{"compound": "bilayer of GaSe-type Ga2SSe (Se-Ga-Ga-S from the bottom) on GaS in AbbA AccA stacking", "system": "atomic planes listed from the bottom, A/B/C for anions, layers strained to share one in-plane unit cell", "method": "r2SCAN+rVV10", "remark": "not checked against measurements", "ΔE w.r.t. AbbA BaaB stacking [meV per unit cell]": 61.82, "perpendicular distance between facing atomic planes of neighbouring layers [Å]": 3.881, "ΔV (top vacuum − bottom vacuum) [mV]": -231.4}
{"compound": "a bilayer of GaSe-type Ga2SSe (S-Ga-Ga-Se from the bottom) on GaSe-type Ga2SSe (Se-Ga-Ga-S from the bottom) in AbbA CbbC stacking", "system": "sites lettered from the bottom, anions in capitals", "method": "LDA", "remark": "not checked against measurements", "ΔE w.r.t. AbbA BaaB stacking [meV per unit cell]": -1.49, "perpendicular distance between facing atomic planes of neighbouring layers [Å]": 2.917, "interlayer shear mode frequency in the rigid-layer approximation [cm-1]": 17.5, "rigid-layer compressional mode frequency [cm-1]": 25.9}